DFT results

[r2SCAN+rVV10] hydroxylated α-cristobalite SiO2(101) with 4.9 single silanols per nm², reaction O-Hf(OMe)3* + H2S → O-Hf(OMe)2(SH)* + MeOH (co-reactant's ligand exchange; following O-H* + Hf(OMe)4 → O-Hf(OMe)3* + MeOH; the grafted Hf is bonded to one O and one OH of the surface), 1.63 nm² surface cell: Hf-S internuclear distance across the new bond in the optimized product structure = 2.51 angstrom